Simulation summary

Task: estimate the DFT (r2SCAN) result for an H atom (of a hydroxyl; nearest O at 0.998 and 1.67 Å; its O has Ga at 1.85 Å (which has 4 O), In at 2.15 Å (3 O)) at interstitial H (charge -1; as a hydroxyl; nearest metals Ga at 2.5 Å, Zn at 2.5 Å, In at 2.7 Å, Zn at 3.0 Å and In at 3.1 Å) in low-density amorphous InGaZnO4 (5.24 g/cm³) (remark: such values missed their lab check, which had only other elements; a learned potential made the glass; it may ionize in a larger cell; metals trap two of the electrons, and in HSE06 such forms are almost never as stable as charge +1; includes a lasting rearrangement of the glass).
Answer: quadrupolar coupling C_Q(²H) 0.197 MHz and electric field gradient asymmetry parameter 0.13

Q: What does HSE06 on r²SCAN geometries give for an H atom (of a hydroxyl; nearest O at 0.963 and 2.15 Å; its O has Ga at 1.90 Å (which has 5 O), Ga at 2.00 Å (6 O)) at interstitial H (charge -1; as a hydroxyl; nearest metals Ga at 2.4 Å, Ga at 2.4 Å, Ga at 2.5 Å, In at 2.7 Å and In at 2.9 Å) in amorphous indium gallium zinc oxide with an atomic ratio of In:Ga:Zn = 1:4:1 (remark: such values missed their lab check, which had only other elements; a learned potential made the glass; metals trap two of the electrons, and in HSE06 such forms are almost never as stable as charge +1; includes a lasting rearrangement of the glass)?
A: The quadrupolar coupling C_Q(²H) is 0.298 MHz and the electric field gradient asymmetry parameter is 0.06.

Task: estimate the HSE06 on r²SCAN geometries result for an H atom (neighbours Ga at 1.74 Å (which has 4 O), Zn at 1.77 Å (3 O); nearest O at 2.52 and 2.77 Å) at an O vacancy holding one H (charge +1; as H on metal; the missing O was bonded to 1 In, 1 Ga and 2 Zn; nearest metals Ga at 1.9 Å, Zn at 2.0 Å, In at 2.5 Å, Zn at 2.6 Å and Zn at 3.3 Å) in amorphous indium gallium zinc oxide with an atomic ratio of In:Ga:Zn = 1:1:4 (remark: such values missed their lab check, which had only other elements; a learned potential made the glass).
Answer: quadrupolar coupling C_Q(²H) 0.047 MHz and electric field gradient asymmetry parameter 0.65

Q: What does DFT (r2SCAN) give for an H atom (neighbours Ga at 1.57 Å (which has 3 O), Zn at 1.82 Å (4 O); nearest O at 2.43 and 2.71 Å) at an O vacancy holding two H (charge +2; as one H on metal and a hydroxyl; the missing O was bonded to 2 Ga and 1 Zn; nearest metals Ga at 1.7 Å, Zn at 1.9 Å, Ga at 2.5 Å, Ga at 3.1 Å and In at 3.5 Å) in amorphous indium gallium zinc oxide with an atomic ratio of In:Ga:Zn = 1:3:2 (remark: such values missed their lab check, which had only other elements; a learned potential made the glass)?
A: The quadrupolar coupling C_Q(²H) is 0.104 MHz and the electric field gradient asymmetry parameter is 0.04.

Q: What does HSE06 on r²SCAN geometries give for an H atom (neighbours Ga at 1.71 Å (which has 4 O), Ga at 1.82 Å (4 O); nearest O at 2.64 and 2.65 Å) at an O vacancy holding two H (charge +2; as one H on metal and a hydroxyl; the missing O was bonded to 3 Ga; nearest metals Ga at 1.8 Å, Ga at 1.9 Å, Ga at 2.4 Å, Ga at 3.1 Å and Ga at 3.5 Å) in amorphous Ga2O3 (remark: such values missed their lab check, which had only other elements; a learned potential made the glass)?
A: The quadrupolar coupling C_Q(²H) is 0.063 MHz and the electric field gradient asymmetry parameter is 0.38.

Task: estimate the LAK on r²SCAN geometries result for an H atom (neighbours Ga at 1.58 Å (which has 3 O), Zn at 1.65 Å (2 O); nearest O at 2.28 and 2.39 Å; H at 2.25 Å) at an O vacancy holding two H (charge 0; as two H on metals; the missing O was bonded to 1 In, 1 Ga and 1 Zn; nearest metals Zn at 1.5 Å, Ga at 2.0 Å, In at 2.2 Å, Ga at 2.8 Å and Zn at 3.7 Å) in amorphous indium gallium zinc oxide with an atomic ratio of In:Ga:Zn = 2:1:1 (remark: such values missed their lab check, which had only other elements; a learned potential made the glass).
Answer: quadrupolar coupling C_Q(²H) 0.092 MHz and electric field gradient asymmetry parameter 0.26

Q: What does DFT (r2SCAN) give for an H atom (neighbours Zn at 1.74 Å (which has 3 O), In at 1.89 Å (5 O); nearest O at 2.59 and 2.61 Å) at an O vacancy holding two H (charge 0; as two H on metals; the missing O was bonded to 3 In and 1 Zn; nearest metals In at 2.0 Å, In at 2.5 Å, Zn at 2.5 Å, In at 2.7 Å and In at 2.8 Å) in amorphous In-Ga-Zn oxide (In:Ga:Zn = 5:1:3) (remark: such values missed their lab check, which had only other elements; a learned potential made the glass; includes a lasting rearrangement of the glass)?
A: The quadrupolar coupling C_Q(²H) is 0.050 MHz and the electric field gradient asymmetry parameter is 0.42.

Q: What does LAK on r²SCAN geometries give for an H atom (of a hydroxyl; nearest O at 1.035 and 1.50 Å; its O has Ga at 1.96 Å (which has 3 O), Zn at 1.99 Å (4 O), In at 2.30 Å (5 O)) at an O vacancy holding two H (charge +2; as one H on metal and a hydroxyl; the missing O was bonded to 2 In and 2 Ga; nearest metals Ga at 1.8 Å, Ga at 2.2 Å, In at 2.4 Å, In at 2.5 Å and Zn at 3.5 Å) in amorphous In-Ga-Zn oxide (In:Ga:Zn = 4:2:3) (remark: such values missed their lab check, which had only other elements; a learned potential made the glass)?
A: The quadrupolar coupling C_Q(²H) is 0.120 MHz and the electric field gradient asymmetry parameter is 0.03.

Task: estimate the DFT (r2SCAN) result for an H atom (of a hydroxyl; nearest O at 0.968 and 2.65 Å; its O has Zn at 1.98 Å (which has 4 O), Zn at 2.00 Å (4 O), Zn at 2.13 Å (4 O)) at interstitial H (charge +1; as a hydroxyl; nearest metals Zn at 2.5 Å, Zn at 2.5 Å, Zn at 2.6 Å, Zn at 2.7 Å and Zn at 2.8 Å) in amorphous indium-zinc oxide (1:5 In:Zn) (remark: such values missed their lab check, which had only other elements; a learned potential made the glass; includes a lasting rearrangement of the glass).
Answer: quadrupolar coupling C_Q(²H) 0.299 MHz and electric field gradient asymmetry parameter 0.01

Q: What does DFT (r2SCAN) give for an H atom (of a hydroxyl; nearest O at 1.031 and 1.49 Å; its O has Zn at 1.96 Å (which has 4 O), Zn at 2.03 Å (5 O), Zn at 2.04 Å (4 O)) at interstitial H (charge -1; as a hydroxyl; nearest metals Zn at 2.5 Å, Zn at 2.6 Å, Zn at 2.7 Å, In at 2.8 Å and Zn at 3.0 Å) in amorphous In-Zn oxide (In:Zn = 1:1) (remark: such values missed their lab check, which had only other elements; a learned potential made the glass; it may ionize in a larger cell; metals trap two of the electrons, and in HSE06 such forms are almost never as stable as charge +1; includes a lasting rearrangement of the glass)?
A: The quadrupolar coupling C_Q(²H) is 0.132 MHz and the electric field gradient asymmetry parameter is 0.05.

Q: What does HSE06 on r²SCAN geometries give for an H atom (neighbours Ga at 1.77 Å (which has 4 O), In at 1.83 Å (4 O); nearest O at 2.29 and 2.48 Å) at interstitial H (charge -1; as H on metal; nearest metals Ga at 1.8 Å, In at 1.8 Å, Zn at 2.9 Å, In at 3.0 Å and In at 3.3 Å) in amorphous In-Ga-Zn oxide (In:Ga:Zn = 3:1:2) (remark: such values missed their lab check, which had only other elements; a learned potential made the glass; usually not the lowest form at this charge)?
A: The quadrupolar coupling C_Q(²H) is 0.056 MHz and the electric field gradient asymmetry parameter is 0.52.

Q: What does HSE06 on r²SCAN geometries give for an H atom (of a hydroxyl; nearest O at 0.984 and 1.81 Å; its O has Zn at 1.93 Å (which has 4 O), Zn at 2.05 Å (5 O), Zn at 2.06 Å (4 O)) at interstitial H (charge +1; as a hydroxyl; nearest metals Zn at 2.3 Å, Zn at 2.6 Å, Zn at 2.6 Å, In at 2.7 Å and In at 2.8 Å) in amorphous indium gallium zinc oxide with an atomic ratio of In:Ga:Zn = 1:1:2 (remark: such values missed their lab check, which had only other elements; a learned potential made the glass)?
A: The quadrupolar coupling C_Q(²H) is 0.234 MHz and the electric field gradient asymmetry parameter is 0.01.

Q: What does HSE06 on r²SCAN geometries give for an H atom (of a hydroxyl; nearest O at 0.967 and 2.35 Å; its O has Zn at 2.08 Å (which has 5 O), In at 2.29 Å (4 O)) at interstitial H (charge -1; as a hydroxyl; nearest metals Zn at 2.5 Å, In at 2.7 Å, Ga at 2.7 Å, Ga at 2.9 Å and Ga at 3.0 Å) in amorphous indium gallium zinc oxide with an atomic ratio of In:Ga:Zn = 2:1:2 (remark: such values missed their lab check, which had only other elements; a learned potential made the glass; it may ionize in a larger cell; metals trap two of the electrons, and in HSE06 such forms are almost never as stable as charge +1; includes a lasting rearrangement of the glass)?
A: The quadrupolar coupling C_Q(²H) is 0.304 MHz and the electric field gradient asymmetry parameter is 0.02.

Task: estimate the LAK on r²SCAN geometries result for an H atom (of a hydroxyl; nearest O at 0.993 and 1.78 Å; its O has Zn at 1.92 Å (which has 4 O), Zn at 2.03 Å (4 O), Zn at 2.14 Å (4 O)) at interstitial H (charge -1; as a hydroxyl; nearest metals Zn at 2.4 Å, Zn at 2.4 Å, Zn at 2.6 Å, Zn at 2.6 Å and Zn at 2.7 Å) in amorphous gallium-zinc oxide (1:5 Ga:Zn) (remark: such values missed their lab check, which had only other elements; a learned potential made the glass; metals trap two of the electrons, and in HSE06 such forms are almost never as stable as charge +1; includes a lasting rearrangement of the glass).
Answer: quadrupolar coupling C_Q(²H) 0.211 MHz and electric field gradient asymmetry parameter 0.07

Task: estimate the LAK on r²SCAN geometries result for an H atom (of a hydroxyl; nearest O at 0.983 and 1.90 Å; its O has Ga at 1.91 Å (which has 4 O), Ga at 1.98 Å (5 O), In at 2.50 Å (6 O)) at interstitial H (charge +1; as a hydroxyl; nearest metals Ga at 2.4 Å, Ga at 2.5 Å, Ga at 2.8 Å, Ga at 2.8 Å and In at 3.2 Å) in amorphous In-Ga-Zn oxide (In:Ga:Zn = 2:3:1) (remark: such values missed their lab check, which had only other elements; a learned potential made the glass).
Answer: quadrupolar coupling C_Q(²H) 0.236 MHz and electric field gradient asymmetry parameter 0.09

Q: What does DFT (r2SCAN) give for an H atom (of a hydroxyl; nearest O at 0.970 and 2.19 Å; its O has Zn at 2.04 Å (which has 5 O), Zn at 2.10 Å (4 O), In at 2.32 Å (6 O)) at interstitial H (charge +1; as a hydroxyl; nearest metals Zn at 2.4 Å, Zn at 2.4 Å, Zn at 2.4 Å, In at 2.5 Å and In at 2.7 Å) in amorphous indium-zinc oxide (1:3 In:Zn) (remark: such values missed their lab check, which had only other elements; a learned potential made the glass)?
A: The quadrupolar coupling C_Q(²H) is 0.283 MHz and the electric field gradient asymmetry parameter is 0.04.

Task: estimate the LAK on r²SCAN geometries result for an H atom (neighbours Ga at 1.54 Å (which has 3 O); nearest O at 2.82 and 2.87 Å) at an O vacancy holding one H (charge -1; as H on metal; the missing O was bonded to 1 In, 1 Ga and 1 Zn; nearest metals Ga at 2.1 Å, Zn at 2.3 Å, Zn at 3.1 Å, In at 3.4 Å and Zn at 3.5 Å) in amorphous indium gallium zinc oxide with an atomic ratio of In:Ga:Zn = 1:3:6 (remark: such values missed their lab check, which had only other elements; a learned potential made the glass; it may ionize in a larger cell; metals trap two of the electrons, and in HSE06 such forms are almost never as stable as charge +1).
Answer: quadrupolar coupling C_Q(²H) 0.081 MHz and electric field gradient asymmetry parameter 0.02

Q: What does LAK on r²SCAN geometries give for an H atom (of a hydroxyl; nearest O at 1.009 and 1.65 Å; its O has In at 2.12 Å (which has 5 O), Zn at 2.24 Å (5 O), In at 2.28 Å (6 O)) at interstitial H (charge +1; as a hydroxyl; nearest metals Zn at 2.5 Å, In at 2.7 Å, In at 2.7 Å, In at 2.7 Å and Zn at 2.9 Å) in amorphous In-Ga-Zn oxide (In:Ga:Zn = 2:1:3) (remark: such values missed their lab check, which had only other elements; a learned potential made the glass; includes a lasting rearrangement of the glass)?
A: The quadrupolar coupling C_Q(²H) is 0.172 MHz and the electric field gradient asymmetry parameter is 0.07.

Task: estimate the HSE06 on r²SCAN geometries result for an H atom (of a hydroxyl; nearest O at 0.977 and 2.23 Å; its O has In at 2.20 Å (which has 6 O), In at 2.27 Å (6 O), In at 2.37 Å (5 O)) at interstitial H (charge +1; as a hydroxyl; nearest metals In at 2.5 Å, In at 2.7 Å, In at 2.7 Å, In at 2.9 Å and In at 3.2 Å) in amorphous indium-gallium oxide (3:1 In:Ga) (remark: such values missed their lab check, which had only other elements; a learned potential made the glass).
Answer: quadrupolar coupling C_Q(²H) 0.264 MHz and electric field gradient asymmetry parameter 0.05